Computed values

We ran RPBE//rev-vdW-DF2 on MoI* → Mo* + I* on O-precovered Mo(110) (8.0 O/nm²) (periodic surface cell of 1.12 square nanometres) (remark: the barrier may be too high, as the path starts above the reactants' lowest state; the layer rearranges into a higher form than its reference, and a lower one may exist) and found that its E_TS(covered) − E_TS(clean), both relative to the gas phase is 1.90 eV. We ran rev-vdW-DF2 on H2 dissociation (H2* → 2 H*) on Ir(111) with 2.9 preadsorbed CH2CHCH2 per nm² (periodic surface cell of 1.03 square nanometres) (remark: this method missed its lab check on clean surfaces' barriers; the saddle is mainly another motion than the bond's breaking; the clean surface's value is doubtful) and found that its E_TS(covered) − E_TS(clean), both relative to the gas phase is 0.04 eV. When the splitting of surface-bound CH3OH into surface-bound CH3O and one H adatom on Ru(0001) with C6H5C2H5 preadsorbed at an areal density of 1.3 nm⁻² (1.59 nm² cell, PhEt: ethylbenzene) is calculated with optB88-vdW//rev-vdW-DF2 (remark: the same calculation in rev-vdW-DF2 missed its lab check on clean surfaces' barriers; the clean surface's cell may differ in width), the E_TS(covered) − E_TS(clean), both relative to the gas phase is -0.08 eV. When the reaction Cu(hfac)2* → Cu(CF3C(O)CC(CF3)O)(hfac)* + H* on Al-terminated θ-CuAl2(001) precovered with 3.8 CH3 per nm² (1.83 nm² cell, hfac: hexafluoroacetylacetonate) is calculated with optB88-vdW//rev-vdW-DF2 (remark: the same calculation in rev-vdW-DF2 missed its lab check on clean surfaces' barriers; the surface itself rearranges; the search may have missed a lower arrangement of the layer; it binds differently on the clean surface), the E_TS(covered) − E_TS(clean), both relative to the gas phase is 0.64 eV. We ran RPBE//rev-vdW-DF2 on the reaction Si3H8* → SiH3SiH2* + SiH3* on Si-terminated C54-TiSi2(111) precovered with 10.3 Cl per nm² (periodic surface cell of 1.36 square nanometres) (remark: the layer has a lower arrangement that the search missed; the saddle has no imaginary mode on a rigid slab; the surface itself rearranges; counts from the reactant's rearranged layer; the top may be too high, as its layer is in a higher form than the reactant's; may include a further rebuilding of the surface; it binds differently on the clean surface) and found that its E_TS(covered) − E_TS(clean), both relative to the gas phase is 2.87 eV. We ran optB88-vdW//rev-vdW-DF2 on the surface reaction Rh(CH2CHCH2)3_ads → Rh(CH2CHCH2)2_ads + CH2CHCH2_ads on Rh(111) with a H precoverage of 12.7 × 10¹⁴ atoms/cm² (periodic surface cell of 1.57 square nanometres) (remark: the same calculation in rev-vdW-DF2 missed its lab check on clean surfaces' barriers; the clean surface was searched harder than the layer; DFT didn't follow the whole path; the clean surface's value is doubtful) and found that its E_TS(covered) − E_TS(clean), both relative to the gas phase is -0.09 eV. We ran optB88-vdW//rev-vdW-DF2 on the reaction MoCl* → Mo* + Cl* on Si-terminated tetragonal MoSi2(112) precovered with 12.1 O per nm² (1.24 nm² cell) (remark: the same calculation in rev-vdW-DF2 missed its lab check on clean surfaces' barriers; the layer has a lower arrangement that the search missed; the saddle has no imaginary mode on a rigid slab; the surface itself rearranges; the layer rearranges into a higher form than its reference, and a lower one may exist; may include a further rebuilding of the surface) and found that its E_TS(covered) − E_TS(clean), both relative to the gas phase is 1.12 eV. We ran r2SCAN+rVV10//rev-vdW-DF2 on the reaction Co(Me-amd)2* → Co(CH3NC(CH3)NCH2)(Me-amd)* + H* on Co/Si-terminated CoSi(100) precovered with 6.4 Cl per nm² (1.56 nm² cell, Me-amd: N,N'-dimethylacetamidinate) (remark: the same calculation in rev-vdW-DF2 missed its lab check on clean surfaces' barriers; the energy of spin polarization is rev-vdW-DF2's; the clean surface was searched harder than the layer; the slab's lower magnetic state isn't used; may be bound too weakly, as this method favours another spin; it binds differently on the clean surface) and found that its E_TS(covered) − E_TS(clean), both relative to the gas phase is 2.82 eV. When the reaction NH* + O* → OH* + N* on Si-terminated CoSi2(111) precovered with 5.4 SiCl per nm² (periodic surface cell of 1.12 square nanometres) is calculated with rev-vdW-DF2 (remark: this method missed its lab check on clean surfaces' barriers; only an estimate, as no saddle converged; the top lies below the separated reactants or products), the E_TS(covered) − E_TS(clean), both relative to the gas phase is -0.10 eV. We ran r2SCAN+rVV10//rev-vdW-DF2 on the reaction Ni(Cp)* → Ni(cyclo[CCHCHCHCH])* + H* on Al/Ni-terminated NiAl(110) precovered with 1.8 Ni(Cp) per nm² (periodic surface cell of 1.64 square nanometres) (remark: the same calculation in rev-vdW-DF2 missed its lab check on clean surfaces' barriers; the clean surface's cell may differ in width) and found that its E_TS(covered) − E_TS(clean), both relative to the gas phase is 0.04 eV. We ran r2SCAN+rVV10//rev-vdW-DF2 on the reaction ScBr* → Sc* + Br* on Al/Sc-terminated Al3Sc(111) precovered with 12.1 N per nm² (periodic surface cell of 1.16 square nanometres) (remark: the same calculation in rev-vdW-DF2 missed its lab check on clean surfaces' barriers; the layer has a lower arrangement that the search missed; the barrier may be too high, as the path starts above the reactants' lowest state; the saddle has no imaginary mode on a rigid slab; the surface itself rearranges; the layer rearranges into a higher form than its reference, and a lower one may exist; may include a further rebuilding of the surface) and found that its E_TS(covered) − E_TS(clean), both relative to the gas phase is -2.92 eV.